First-principles data

DFT-PBEsol run on K2EuGeSe5 in P21/c finished: computed smallest direct band-gap energy E_g,dir = 0.12 eV [measured: band gap = 1.84 eV (monoclinic)]
BLYP run on cubic BaZrO3 in Pm-3m finished: elastic stiffness c33 = 269 GPa, elastic stiffness c44 = 82.6 GPa, elastic stiffness c66 = 82.6 GPa
AM05 run on cubic La2O3 finished: length of lattice vector a = 11.295 angstrom [measured: a = 11.4 Å (Mn2O3 type, low-temperature form)]
DFT (r2SCAN) run on RbFeMo2O8 (rubidium iron molybdenum oxide) in P-3m1 finished: volume = 17.5 Å^3/atom